crystal; symmetry; functional; DOS at the Fermi level [per eV per atom]; Sommerfeld parameter γ from the bare DOS at EF [mJ/(mol K²)]
Dy2Co7B3; P6/mmm; DFT-r2SCAN; 0.38; 10.7
Ba4PdAs; P2/m; r2SCAN+rVV10; 0.34; 4.86
Ba2MgPt; P3m1; r2SCAN+rVV10; 0.15; 1.40
YScMg4; C2/m; DFT-r2SCAN; 0.75; 10.62
La3Ge2; P4/mbm; DFT-r2SCAN; 0.54; 6.35
Ba3Pd; Imm2; r2SCAN+rVV10; 0.57; 5.36
Tl2AgU2S6; C2/m; r2SCAN+rVV10; 0.12; 3.2
Ca3Cu6Si2; Im-3m; DFT-r2SCAN; 0.35; 9.0